Simulation summary

We ran OFR2 on AlAu (P6_3/mmc) and found that its N(E) within ~0.2 eV of EF is 0.324 states/eV per atom and its average vF is 11.18 10⁵ m/s.
When WTi (Fd-3m) is calculated with r2SCAN+SOC, the N(E) within ~0.2 eV of EF is 1.396 states/eV per atom and the average vF is 4.070 10⁵ m/s.
When Au5Nb (Cmmm) is calculated with PBEsol, the N(E) within ~0.2 eV of EF is 0.873 states/eV per atom, the G_Hill is 33.62 GPa, the Hill-averaged Young's modulus is 94.93 GPa, the Poisson's ratio (Hill) is 0.412, the longitudinal acoustic velocity (polycrystalline average) is 3.588 km/s and the shear sound speed (polycrystalline) is 1.390 km/s.
When VNbCSn (P-3m1) is calculated with PBEsol, the N(E) within ~0.2 eV of EF is 0.571 states/eV per atom, the G_Hill is 87.15 GPa, the Hill-averaged Young's modulus is 222.7 GPa, the stiffness matrix element C11 is 276.1 GPa, the stiffness matrix element C12 is 110.2 GPa and the stiffness matrix element C13 is 113.6 GPa.